Computed values

compound, case, functional, remark, ¹³C Fermi contact term a [MHz], dipolar ¹³C hyperfine coupling constant T (A∥ = a_iso + 2T) [MHz]
4H-carborundum, "H_i-V_Si complex, 4H polytype, charge 0, spin 3/2, on the hexagonal site of Si, about C3v symmetry, nucleus: C with 1 H at 1.11 Å and 3 Si at 1.87 Å, 3.34 Å from the atom with the most spin", r²SCAN on HSE06 geometries, a state with opposed spins is lower; not HSE06's ground state; in a test radical the isotropic part was over 25% off the all-electron value, 7.51, 1.81